Calculated properties

Within HSE06 on r2SCAN geometries, an In atom (bonded to 5 O; 2.57 Å from the defect) at interstitial H (charge +1; as a hydroxyl; nearest metals Ga at 2.4 Å, In at 2.6 Å, Ga at 2.8 Å, Ga at 2.9 Å and Zn at 3.0 Å) in amorphous form of InGaZnO4 (remark: such values missed their lab check, which had only other elements; a learned potential made the glass; includes a lasting rearrangement of the glass) is found to have a ¹¹⁵In quadrupolar coupling constant C_Q of -293 MHz.
Within r²SCAN, an In atom (bonded to 5 O; 2.85 Å from the defect) at interstitial H (charge +1; as a hydroxyl; nearest metals Zn at 2.3 Å, Zn at 2.5 Å, In at 2.7 Å, Zn at 2.7 Å and In at 2.9 Å) in non-crystalline In-Zn oxide of metal composition In:Zn = 1:1 (remark: such values missed their lab check, which had only other elements; a learned potential made the glass; includes a lasting rearrangement of the glass) is found to have a ¹¹⁵In quadrupolar coupling constant C_Q of -231 MHz and an EFG asymmetry parameter η of 0.75.
Within HSE06 on r2SCAN geometries, an In atom (bonded to 6 O at 2.12 to 2.33 Å) in amorphous oxide with a metal composition of In:Ga:Zn = 4:1:1 (sample 3, generated by quenching, no defect introduced) (remark: such values missed their lab check, which had only other elements; a learned potential made the glass) is found to have a ¹¹⁵In quadrupolar coupling constant C_Q of 126 MHz.
An In atom (bonded to 5 O; 3.63 Å from the defect) at an O vacancy holding two H (charge 0; as two H on metals; the missing O was bonded to 4 In; nearest metals In at 2.0 Å, In at 2.2 Å, In at 2.3 Å, In at 2.6 Å and In at 3.7 Å) in amorphous In2O3 was studied in r²SCAN (remark: such values missed their lab check, which had only other elements; a learned potential made the glass), where its ¹¹⁵In quadrupolar coupling constant C_Q equals -140 MHz and its EFG asymmetry parameter η equals 0.36.
An In atom (bonded to 5 O; 3.29 Å from the defect) at interstitial H (charge -1; as H on metal; nearest metals Ga at 1.6 Å, Ga at 2.1 Å, Zn at 2.9 Å, Ga at 3.2 Å and Ga at 3.2 Å) in amorphous oxide with a metal composition of In:Ga:Zn = 2:1:2 was studied in r²SCAN (remark: such values missed their lab check, which had only other elements; a learned potential made the glass; usually not the lowest form at this charge), where its ¹¹⁵In quadrupolar coupling constant C_Q equals 281 MHz and its EFG asymmetry parameter η equals 0.69.
Within LAK on r2SCAN geometries, an In atom (bonded to 6 O; to 5 O without the defect; 3.22 Å from the defect) at an O vacancy holding one H (charge +1; as H on metal; the missing O was bonded to 1 In and 2 Ga; nearest metals Ga at 1.7 Å, In at 2.2 Å, Ga at 2.8 Å, In at 3.4 Å and Ga at 3.6 Å) in non-crystalline In-Ga oxide of metal composition In:Ga = 1:1 (remark: such values missed their lab check, which had only other elements; a learned potential made the glass; includes a lasting rearrangement of the glass) is found to have a ¹¹⁵In quadrupolar coupling constant C_Q of 249 MHz.
An In atom (bonded to 4 O; to 5 O without the defect; 2.50 Å from the defect) at an O vacancy (charge 0; the missing O was bonded to 1 In, 1 Ga and 2 Zn; nearest metals Ga at 1.4 Å, Zn at 1.4 Å, In at 2.5 Å, Zn at 2.7 Å and Zn at 3.4 Å) in amorphous In-Ga-Zn oxide (In:Ga:Zn = 1:3:2) was studied in LAK on r2SCAN geometries (remark: such values missed their lab check, which had only other elements; a learned potential made the glass), where its ¹¹⁵In quadrupolar coupling constant C_Q equals -220 MHz.
Within HSE06 on r2SCAN geometries, an In atom (with a share of the trapped electrons; neighbours O at 2.15, 2.17, 2.24 and 2.28 Å; nearest metal In at 3.05 Å; 2.03 Å from the defect) at an O vacancy (charge 0; the missing O was bonded to 4 In; nearest metals In at 2.0 Å, In at 2.0 Å, In at 2.5 Å, In at 3.0 Å and Zn at 3.4 Å) in amorphous In-Ga-Zn oxide (In:Ga:Zn = 10:1:1) (remark: such values missed their lab check, which had only other elements; a learned potential made the glass; it may ionize in a larger cell) is found to have a ¹¹⁵In quadrupolar coupling constant C_Q of -165 MHz and an EFG asymmetry parameter η of 0.53.
Within LAK on r2SCAN geometries, an In atom (with a share of the trapped electrons; neighbours O at 2.14, 2.16 and 2.22 Å; nearest metal In at 2.72 Å; 3.39 Å from the defect) at interstitial H (charge -1; as a hydroxyl; nearest metals Zn at 2.5 Å, Zn at 2.6 Å, Ga at 2.7 Å, In at 2.8 Å and Ga at 3.0 Å) in amorphous In-Ga-Zn oxide (In:Ga:Zn = 2:1:1) (remark: such values missed their lab check, which had only other elements; a learned potential made the glass; the structure isn't a minimum in HSE06; metals trap two of the electrons, and in HSE06 such forms are almost never as stable as charge +1; includes a lasting rearrangement of the glass) is found to have a ¹¹⁵In quadrupolar coupling constant C_Q of -325 MHz and an EFG asymmetry parameter η of 0.53.
Within HSE06 on r2SCAN geometries, an In atom (bonded to 4 O and 1 H; to 5 O without the defect; 2.03 Å from the defect) at interstitial H (charge -1; as H on metal; nearest metals In at 2.0 Å, In at 2.0 Å, Zn at 2.4 Å, Zn at 2.8 Å and In at 3.6 Å) in amorphous oxide with a metal composition of In:Ga:Zn = 5:1:3 (remark: such values missed their lab check, which had only other elements; a learned potential made the glass; usually not the lowest form at this charge) is found to have a ¹¹⁵In quadrupolar coupling constant C_Q of -171 MHz.
An In atom (bonded to 6 O; 3.59 Å from the defect) at an O vacancy holding two H (charge 0; as two H on metals; the missing O was bonded to 1 In, 1 Ga and 1 Zn; nearest metals Zn at 1.9 Å, Ga at 1.9 Å, In at 2.3 Å, Zn at 3.4 Å and Zn at 3.5 Å) in amorphous oxide with a metal composition of In:Ga:Zn = 5:1:6 was studied in LAK on r2SCAN geometries (remark: such values missed their lab check, which had only other elements; a learned potential made the glass), where its ¹¹⁵In quadrupolar coupling constant C_Q equals -297 MHz.
An In atom (bonded to 6 O; 3.53 Å from the defect) at an O vacancy holding one H (charge +1; as H on metal; the missing O was bonded to 2 Ga and 1 Zn; nearest metals Ga at 1.7 Å, Ga at 1.9 Å, Zn at 2.0 Å, In at 3.2 Å and Zn at 3.4 Å) in amorphous oxide with a metal composition of In:Ga:Zn = 1:1:2 was studied in HSE06 on r2SCAN geometries (remark: such values missed their lab check, which had only other elements; a learned potential made the glass), where its ¹¹⁵In quadrupolar coupling constant C_Q equals 186 MHz.
Within HSE06 on r2SCAN geometries, an In atom (with a share of the trapped electrons; neighbours O at 2.15, 2.15, 2.16, 2.30 and 2.44 Å; nearest metal In at 3.12 Å; 4.74 Å from the defect) at interstitial H (charge -1; as a hydroxyl; nearest metals In at 2.6 Å, In at 2.6 Å, In at 3.2 Å, Ga at 3.2 Å and In at 3.3 Å) in non-crystalline In-Ga oxide of metal composition In:Ga = 3:1 (remark: such values missed their lab check, which had only other elements; a learned potential made the glass; it may ionize in a larger cell; metals trap two of the electrons, and in HSE06 such forms are almost never as stable as charge +1; the sign means little, as η is near 1) is found to have a ¹¹⁵In quadrupolar coupling constant C_Q of -101 MHz and an EFG asymmetry parameter η of 0.82.
Within r²SCAN, an In atom (bonded to 5 O; 2.68 Å from the defect) at interstitial H (charge +1; as a hydroxyl; nearest metals Zn at 2.2 Å, Zn at 2.3 Å, In at 2.7 Å, In at 2.8 Å and Zn at 2.9 Å) in non-crystalline In-Zn oxide of metal composition In:Zn = 1:3 (remark: such values missed their lab check, which had only other elements; a learned potential made the glass) is found to have a ¹¹⁵In quadrupolar coupling constant C_Q of 310 MHz and an EFG asymmetry parameter η of 0.21.
An In atom (bonded to 6 O at 2.08 to 2.26 Å) in amorphous In-Ga-Zn oxide (In:Ga:Zn = 2:2:1) (defect-free, quenched sample 5) was studied in LAK on r2SCAN geometries (remark: such values missed their lab check, which had only other elements; a learned potential made the glass), where its ¹¹⁵In quadrupolar coupling constant C_Q equals 160 MHz.
An In atom (bonded to 6 O; 3.76 Å from the defect) at interstitial H (charge -1; as H on metal; nearest metals Ga at 1.5 Å, Ga at 2.2 Å, Ga at 2.8 Å, Ga at 3.1 Å and Ga at 3.7 Å) in non-crystalline In-Ga oxide of metal composition In:Ga = 1:2 was studied in LAK on r2SCAN geometries (remark: such values missed their lab check, which had only other elements; a learned potential made the glass; usually not the lowest form at this charge; includes a lasting rearrangement of the glass), where its ¹¹⁵In quadrupolar coupling constant C_Q equals 141 MHz.
An In atom (bonded to 5 O at 2.01 to 2.20 Å) in non-crystalline In-Zn oxide of metal composition In:Zn = 5:1 (sample 1, generated by quenching, no defect introduced) was studied in r²SCAN (remark: such values missed their lab check, which had only other elements; a learned potential made the glass), where its ¹¹⁵In quadrupolar coupling constant C_Q equals -192 MHz and its EFG asymmetry parameter η equals 0.40.
An In atom (neighbours O at 2.14, 2.19, 2.21 and 2.27 Å; H at 1.84 Å; nearest metal Ga at 3.13 Å; 1.84 Å from the defect) at an O vacancy holding one H (charge +1; as H on metal; the missing O was bonded to 2 In, 1 Ga and 1 Zn; nearest metals In at 2.1 Å, In at 2.3 Å, Ga at 2.3 Å, Zn at 3.0 Å and Zn at 3.4 Å) in amorphous oxide with a metal composition of In:Ga:Zn = 2:1:3 was studied in r²SCAN (remark: such values missed their lab check, which had only other elements; a learned potential made the glass), where its ¹¹⁵In quadrupolar coupling constant C_Q equals 258 MHz and its EFG asymmetry parameter η equals 0.43.
An In atom (bonded to 6 O; 2.94 Å from the defect) at an O vacancy holding two H (charge +2; as one H on metal and a hydroxyl; the missing O was bonded to 2 In, 1 Ga and 1 Zn; nearest metals Ga at 1.9 Å, Zn at 2.4 Å, In at 2.7 Å, In at 3.0 Å and In at 3.7 Å) in amorphous oxide with a metal composition of In:Ga:Zn = 3:2:1 was studied in r²SCAN (remark: such values missed their lab check, which had only other elements; a learned potential made the glass), where its ¹¹⁵In quadrupolar coupling constant C_Q equals 173 MHz and its EFG asymmetry parameter η equals 0.21.
An In atom (bonded to 5 O at 2.06 to 2.23 Å) in amorphous oxide with a metal composition of In:Ga:Zn = 4:2:3 (sample 6, generated by quenching, no defect introduced) was studied in LAK on r2SCAN geometries (remark: such values missed their lab check, which had only other elements; a learned potential made the glass; the sign means little, as η is near 1), where its ¹¹⁵In quadrupolar coupling constant C_Q equals -141 MHz.
An In atom (bonded to 5 O; 3.40 Å from the defect) at interstitial H (charge -1; as H on metal; nearest metals Ga at 1.6 Å, In at 2.2 Å, Zn at 2.5 Å, In at 3.4 Å and Ga at 3.5 Å) in amorphous In-Ga-Zn oxide (In:Ga:Zn = 1:1:4) was studied in LAK on r2SCAN geometries (remark: such values missed their lab check, which had only other elements; a learned potential made the glass; usually not the lowest form at this charge; includes a lasting rearrangement of the glass), where its ¹¹⁵In quadrupolar coupling constant C_Q equals 224 MHz.
Within HSE06 on r2SCAN geometries, an In atom (bonded to 6 O at 2.09 to 2.22 Å) in amorphous oxide with a metal composition of In:Ga:Zn = 3:1:2 (sample 2, generated by quenching, no defect introduced) (remark: such values missed their lab check, which had only other elements; a learned potential made the glass) is found to have a ¹¹⁵In quadrupolar coupling constant C_Q of -152 MHz.
An In atom (bonded to 6 O at 2.07 to 2.28 Å) in amorphous In-Ga-Zn oxide (In:Ga:Zn = 3:1:1) (defect-free, quenched sample 2) was studied in HSE06 on r2SCAN geometries (remark: such values missed their lab check, which had only other elements; a learned potential made the glass), where its ¹¹⁵In quadrupolar coupling constant C_Q equals -218 MHz.
Within r²SCAN, an In atom (with a share of the trapped electrons; neighbours O at 2.12, 2.17, 2.26 and 2.28 Å; nearest metal Ga at 2.64 Å; 1.74 Å from the defect) at an O vacancy (charge 0; the missing O was bonded to 1 In and 2 Ga; nearest metals Ga at 1.4 Å, In at 1.7 Å, Ga at 2.9 Å, Zn at 3.3 Å and Ga at 3.4 Å) in amorphous oxide with a metal composition of In:Ga:Zn = 1:2:1 (remark: such values missed their lab check, which had only other elements; a learned potential made the glass) is found to have a ¹¹⁵In quadrupolar coupling constant C_Q of -339 MHz and an EFG asymmetry parameter η of 0.36.